Computed values

* Al2SeS (space group P-3m1): HSE06@PBE calculated smallest valence-to-conduction band gap at the same k-point 3.139 eV